PBE+D3(BJ) predicts that SnHfS₄ in P-3m1, no. 164 (at 0.5 GPa) has a computed band gap of 0.84 eV.
PBE gives Mg2CdZn2O5 in R3m a mean electron effective mass of 0.20 m_e.
LDA predicts that PtSnS₄ in C2/m, no. 12 (-2% biaxial strain in the (100) plane) has a mean electron effective mass of 0.38 m_e.
PBE gives perovskite cesium calcium fluoride a mean electron effective mass of 0.46 m_e.
PET-OMat-S (machine-learned potential) gives TaZnN₂ in P-6m2, no. 187 a volume of 10.7 Å³/atom.
LDA predicts that AlInN2 in P3m1 (remark: doubtful) has a static dielectric constant of 10.5.
r²SCAN gives hcp hafnium in P6₃/mmc, no. 194 (+1% uniaxial strain along [11-20]) a lattice constant a of 3.193 Å, a lattice constant c of 5.022 Å, a density of 13.28 g/cm³, a mean distance to the nearest neighbour of 3.117 Å, a shortest distance from Hf to its first shell of neighbours of 3.117 Å and a longest distance from Hf to its first shell of neighbours of 3.225 Å. Experimentally, unstrained Hf (hcp (A3), P63/mmc) has a = 3.194, c = 5.051 Å. Experimentally, unstrained Hf (hcp, P63/mmc) has a density of 13.3 g/cm³ (298 K).
PBEsol gives CoPd in R-3m (at 1.5 GPa) a net magnetic moment of 1.07 μB/atom. Experimentally, CoPd (Fm-3m) at ambient pressure has a saturation moment per atom of 1.16 μB (extrapolated to 0 K and infinite field, magnetic induction).